Computed values

Within r2SCAN molecular dynamics, the recoil ejection of MoO from the surface of monolayer of MoS2, then modified (S replaced by 2 O: 8.6 per nm²) (kick along the outward normal to the group MoO as a whole with ligands that it shared with its neighbours, which has 3 Mo-S, 3 Mo-O and 1 O-Mo bonds to the surface and whose Mo lies 3.35 Å below the highest atom, 1.40 nm² cell at 0 K, one trajectory after a recoil of 11.96 eV, the departing fragment being the kicked atoms with any ligands that hung on them, less any that have broken away) is found to have a force pulling the departing fragment back (at 13.24 fs) of 5.02 eV/Å, a force pulling the departing fragment back (at 24.29 fs) of 3.31 eV/Å, a force pulling the departing fragment back (at 39.13 fs) of 2.53 eV/Å, a force pulling the departing fragment back (at 55.26 fs) of 3.49 eV/Å, a force pulling the departing fragment back (at 71.91 fs) of 3.05 eV/Å and a force pulling the departing fragment back (at 95.89 fs) of 2.62 eV/Å.
The recoil ejection of WO from the surface of bare monoclinic WO3(001) (kick along the outward normal to the group WO as a whole, which has 5 W-O bonds to the surface and whose W lies 1.65 Å below the highest atom, 1.08 nm² cell at 0 K, one trajectory after a recoil of 13.67 eV, the departing fragment being the kicked atoms with any ligands that hung on them, less any that have broken away) was studied in r2SCAN molecular dynamics (remark: may be off, as the trajectory didn't conserve energy well), where its force pulling the departing fragment back (at 15.33 fs) equals 6.93 eV/Å, its force pulling the departing fragment back (at 31.24 fs) equals 8.15 eV/Å, its force pulling the departing fragment back (at 52.18 fs) equals 4.91 eV/Å, its force pulling the departing fragment back (at 80.25 fs) equals -1.15 eV/Å, its force pulling the departing fragment back (at 107.25 fs) equals 2.48 eV/Å and its force pulling the departing fragment back (at 137.25 fs) equals 3.08 eV/Å.
The recoil ejection of SiCl2 from the surface of rearranged form of amorphous SiO2 with OH, then modified (added HCl: 4.1 per nm²) (kick along the outward normal to the group SiCl2 as a whole, which has 2 Si-O bonds to the surface and whose Si lies 2.29 Å below the highest atom, 1.45 nm² cell at 0 K, one trajectory after a recoil of 24.4 eV, the departing fragment being the kicked atoms with any ligands that hung on them, less any that have broken away) was studied in r2SCAN molecular dynamics (remark: a learned potential made the glass), where its force pulling the departing fragment back (at 76.45 fs) equals -3.02 eV/Å, its force pulling the departing fragment back (at 91.45 fs) equals 2.77 eV/Å and its force pulling the departing fragment back (at 107.95 fs) equals -0.60 eV/Å.
Within r2SCAN molecular dynamics, the recoil ejection of HfF from the surface of hydroxylated monoclinic HfO2(-111), with 2.3 terminal OH and 2.3 bridging OH per nm², then modified (OH replaced by F: 3.1 per nm²) (kick along the outward normal to the group HfF as a whole with ligands that it shared with its neighbours, which has 6 Hf-O and 1 F-Hf bonds to the surface and whose Hf lies 2.01 Å below the highest atom, 1.31 nm² cell at 0 K, one trajectory after a recoil of 20.18 eV, the departing fragment being the kicked atoms with any ligands that hung on them, less any that have broken away) (remark: may be off, as the trajectory didn't conserve energy well) is found to have a force pulling the departing fragment back (at 135.95 fs) of -0.23 eV/Å, a force pulling the departing fragment back (at 177.26 fs) of 0.89 eV/Å, a force pulling the departing fragment back (at 242.12 fs) of -1.72 eV/Å, a force pulling the departing fragment back (at 305.22 fs) of 2.62 eV/Å and a force pulling the departing fragment back (at 385.5 fs) of 2.40 eV/Å.
The recoil ejection of MoH from the surface of initially clean Mo(110) with 3.6 H atoms added per nm² (collective kick of the MoH unit (shared ligands in) along the surface normal, outward, 10 Mo–Mo and 2 H–Mo bonds to the surface, Mo at −1.07 Å relative to the highest atom, 0.84 nm² cell, 0 K, one 8.011 eV trajectory, departing species = kicked atoms with ligands that went along, minus any shed) was studied in r2SCAN molecular dynamics, where its force pulling the departing fragment back (at 143.49 fs) equals 0.65 eV/Å, its force pulling the departing fragment back (at 189.5 fs) equals 0.12 eV/Å and its force pulling the departing fragment back (at 242.23 fs) equals 0.22 eV/Å.